First-principles data

We ran r2SCAN+rVV10 on TlLaSe2 [R-3m, rhombohedral] and found that its elastic constant (C11) is 73.0 GPa, its elastic constant (C12) is 23.8 GPa, its elastic constant (C13) is 29.6 GPa, its elastic constant (C33) is 58.5 GPa, its elastic constant (C44) is 26.2 GPa and its elastic constant (C14) is 11.0 GPa. We ran r²SCAN on CaNiGaSi [R3m, rhombohedral] and found that its volume is 18.4 Å³/atom. We ran r²SCAN on Pd2In2O7 [Fd-3m, cubic] and found that its mean Bader charge (Pd) is 1.54 e, its mean Bader charge (In) is 1.99 e and its mean Bader charge (O) is -1.01 e. We ran r²SCAN on YMg2Cu9 [P63/mmc, hexagonal] and found that its shear modulus is 46.4 GPa, its Young's modulus is 123 GPa, its Poisson ratio is 0.32, its density is 6.89 g/cm³, its hydrostatic bulk modulus is 113 GPa and its universal anisotropy index is 0.05. We ran r²SCAN on Sr3NiGa3 [C2/m, monoclinic] and found that its electrons per atom (filled shells, Ni 3d) is 9.0, its band centre from the Fermi level (filled shells, Ni 3d) is -1.63 eV, its electrons per atom (filled shells, Ga 4s) is 1.5, its band centre from the Fermi level (filled shells, Ga 4s) is -5.91 eV, its electrons per atom (filled shells, Ga 4p) is 2.7 and its band centre from the Fermi level (filled shells, Ga 4p) is -1.60 eV. When C18H17N3S2 [P21, monoclinic] is calculated with r2SCAN+rVV10, the calculated band gap is 2.51 eV. We ran GW (G0W0@r2SCAN) on MgSeO4 (magnesium selenate) [Cmcm, orthorhombic] and found that its calculated least direct gap is 6.99 eV, its quasiparticle weight at valence top is 0.79, its quasiparticle weight at conduction bottom is 0.85, its calculated band gap with spin-orbit coupling is 6.87 eV and its calculated least direct gap with spin-orbit coupling is 6.99 eV. We ran r2SCAN+rVV10 on C14H14N2O2S2 [P-1] and found that its electrons per atom (filled shells, C 2p) is 2.8, its band centre from the valence band top (filled shells, C 2p) is -4.73 eV, its electrons per atom (filled shells, H 1s) is 0.7, its band centre from the valence band top (filled shells, H 1s) is -5.83 eV, its electrons per atom (filled shells, O 2p) is 4.8 and its band centre from the valence band top (filled shells, O 2p) is -4.08 eV. We ran r²SCAN on V4GaC2S [P-6m2, hexagonal] and found that its electrons per atom (filled shells, C 2p) is 3.3, its band centre from the Fermi level (filled shells, C 2p) is -4.73 eV, its electrons per atom (filled shells, S 3p) is 4.5 and its band centre from the Fermi level (filled shells, S 3p) is -5.98 eV. We ran r²SCAN on Ba2InTcO6 [Fm-3m, cubic] and found that its formation energy is -2.37 eV/atom. When Ba4BiPO [I4mm] is calculated with r2SCAN shifted to the HSE06 gap+SOC, the calculated onset above band gap is 0.09 eV, the onset of direct absorption at 10 per μm is 2.02 eV, the direct absorption at 589 nm is 12 per μm and the efficiency of an ideal solar cell 0.5 μm thick by direct absorption is 22.3 %. When zircon gadolinium orthovanadate is calculated with r²SCAN, the elastic constant (C11) is 241 GPa, the elastic constant (C12) is 45.6 GPa, the elastic constant (C13) is 85.7 GPa, the elastic constant (C33) is 313 GPa, the elastic constant (C44) is 45.9 GPa and the elastic constant (C66) is 14.4 GPa. When Cs3NiF7 [P4/mbm] is calculated with r2SCAN+U, the electron density of states mass is 32 m_e, the effective density of conduction states at 300 K is 4.5e+21 per cm³, the distance to the next conduction band is 0.00 eV, the hole mass is 3.0 m_e, the hole density of states mass is 16 m_e and the effective density of valence states at 300 K is 1.6e+21 per cm³. When CaLaCu2Ga2 [P-3m1, trigonal] is calculated with r²SCAN, the shear modulus is 24.3 GPa, the Young's modulus is 64.2 GPa, the Poisson ratio is 0.32, the density is 5.71 g/cm³, the hydrostatic bulk modulus is 56.0 GPa and the universal anisotropy index is 0.73. We ran r²SCAN on CuScSnSe3 [Cmcm, orthorhombic] and found that its mean Bader charge (Cu) is 0.31 e, its mean Bader charge (Sc) is 1.77 e, its mean Bader charge (Sn) is 1.04 e and its mean Bader charge (Se) is -1.04 e. When La3RhAu [Cmcm, orthorhombic] is calculated with r²SCAN, the colour CIELAB (L*) is 77, the colour CIELAB (a*) is 4, the colour CIELAB (b*) is 12 and the colour CIELAB (C*) is 13. When CuAg9Au2 [P-1, triclinic] is calculated with r²SCAN, the volume is 16.9 Å³/atom. We ran r²SCAN on the 121Sb Mössbauer spectrum of Pd3AgSb8 [R-3, rhombohedral] and found that its mean isomer shift against InSb is -1.42 mm/s. When AgIn2Se4 [P-42m, tetragonal] is calculated with r2SCAN+rVV10, the electrons per atom (filled shells, Ag 4d) is 9.7, the band centre from the Fermi level (filled shells, Ag 4d) is -3.45 eV, the electrons per atom (filled shells, In 5s) is 1.0, the band centre from the Fermi level (filled shells, In 5s) is -5.95 eV, the electrons per atom (filled shells, In 5p) is 1.6 and the electrons per atom (filled shells, Se 4p) is 4.5. We ran r²SCAN on Sc6Cu2Zn [Immm, orthorhombic] and found that its mean Bader basin volume (Sc) is 15.9 Å³, its mean Bader basin volume (Cu) is 26.1 Å³ and its mean Bader basin volume (Zn) is 34.6 Å³. We ran r2SCAN+rVV10 on In(TeO3)Br [P21/c, monoclinic] and found that its hole mass (along b) is 2.1 m_e, its hole mass (at 12° from the normal to the ab plane) is 2.9 m_e and its hole mass (at 12° from a) is 20 m_e. When BaSm2Ti3O10 [Cmcm, orthorhombic] is calculated with HSE06 (remark: 4f levels left out), the calculated least direct gap is 3.62 eV. We ran r²SCAN on Ca2Pt4Zn3 [Cmce, orthorhombic] and found that its interband ε2 (0.5 eV) is 105, its interband ε2 (0.75 eV) is 56, its interband ε2 (1 eV) is 35, its interband ε2 (1.25 eV) is 28, its interband ε2 (1.5 eV) is 25 and its interband ε2 (2 eV) is 19. When Al5Si [Cm, monoclinic] is calculated with r²SCAN, the permittivity at 633 nm (ε1) is -65 and the permittivity at 633 nm (ε2) is 21.